First-principles data

Formula & Space group & Theory & Result \\
\hline
SnBaAs & P4/nmm & r2SCAN+rVV10 & nearest-neighbour bond length d(Sn–As) 2.54 Å; nearest-neighbour bond length d(Ba–As) 3.28 Å \\
IrMg₄Y & Pmma & DFT (r2SCAN) & nearest-neighbour bond length d(Mg–Ir) 2.64 Å; nearest-neighbour bond length d(Y–Ir) 2.75 Å \\
GaIr₂BaGe & I4mm & DFT (r2SCAN) & nearest-neighbour bond length d(Ir–Ge) 2.44 Å; nearest-neighbour bond length d(Ir–Ga) 2.47 Å; nearest-neighbour bond length d(Ba–Ge) 3.44 Å \\
AlCu₃Sc₄ & P4/mmm & DFT (r2SCAN) & nearest-neighbour bond length d(Sc–Cu) 2.80 Å; nearest-neighbour bond length d(Sc–Al) 2.88 Å \\
Mg₂Sc₃ & P4/mmm & DFT (r2SCAN) & nearest-neighbour bond length d(Sc–Mg) 3.11 Å; dNN(Sc–Sc) 3.21 Å \\
Fe₂NdSi₂ & I4/mmm & DFT (r2SCAN) & nearest-neighbour bond length d(Fe–Si) 2.42 Å; nearest-neighbour bond length d(Nd–Si) 3.06 Å \\
Mn₂HfB₂ & I4/mmm & DFT (r2SCAN) & dNN(B–B) 1.81 Å; nearest-neighbour bond length d(Mn–B) 2.21 Å; nearest-neighbour bond length d(Hf–B) 2.60 Å \\
AmGeF₇ & P2₁ & DFT (r2SCAN) & nearest-neighbour bond length d(Ge–F) 1.79 Å; nearest-neighbour bond length d(Am–F) 2.26 Å \\
ZrMgRbSe₃ & P2₁/m & r2SCAN+rVV10 & nearest-neighbour bond length d(Mg–Se) 2.49 Å; nearest-neighbour bond length d(Zr–Se) 2.66 Å; nearest-neighbour bond length d(Rb–Se) 3.39 Å \\
HgPd₂Ca₂ & Immm & DFT (r2SCAN) & dNN(Pd–Pd) 2.68 Å; nearest-neighbour bond length d(Pd–Hg) 2.76 Å; nearest-neighbour bond length d(Ca–Pd) 2.99 Å \\
BiGa₅ & Cmmm & DFT (r2SCAN) & dNN(Ga–Ga) 2.66 Å; nearest-neighbour bond length d(Ga–Bi) 3.12 Å \\
Ag4Au3 & Immm & DFT (r2SCAN) & dNN(Ag–Ag) 2.88 Å; dNN(Au–Au) 2.88 Å \\
ScGeTe₃ & P2₁/m & r2SCAN+rVV10 & nearest-neighbour bond length d(Ge–Te) 2.78 Å; nearest-neighbour bond length d(Sc–Te) 2.82 Å \\
Ba2Pt4AuGe3 & P-4m2 & DFT (r2SCAN) & nearest-neighbour bond length d(Pt–Ge) 2.49 Å; nearest-neighbour bond length d(Pt–Au) 2.70 Å; nearest-neighbour bond length d(Ba–Au) 3.39 Å \\
InMgTlBr₆ & P312 & r2SCAN+rVV10 & nearest-neighbour bond length d(Mg–Br) 2.67 Å; nearest-neighbour bond length d(In–Br) 2.69 Å; nearest-neighbour bond length d(Tl–Br) 3.25 Å \\
ordered Hg₀.₅Cd₀.₅Po & R3m & r2SCAN+rVV10 & nearest-neighbour bond length d(Cd–Po) 2.90 Å; nearest-neighbour bond length d(Hg–Po) 2.91 Å \\